Computed values

Zr2ZnN (R-3m) / r2SCAN+D3(BJ)-ATM / formation energy -1.1 eV per atom
fluorite-type SiO2 (Fm-3m) / PBEsol+D3 / formation energy -1.9 eV per atom; vs measured: SiO2 (alpha, P3121): formation enthalpy -910.94 kJ/mol, or -3.1471 eV/atom (298 K)